First-principles data

GaAlBN3 (space group P3m1), at 4.5 GPa | PBE | calculated bandgap energy: 3.3 eV
RhAuCu2Zn4 (space group Pmmm, No. 47) | PBE | calculated bandgap energy: 0.0 eV
BiSbO4 (space group P21/c, No. 14), biaxially strained by -4.5% in the (001) plane | PBEsol | calculated bandgap energy: 1.5 eV
LiCaBi (space group F-43m, No. 216) | GW (G0W0 from PBE) | calculated bandgap energy: 2.2 eV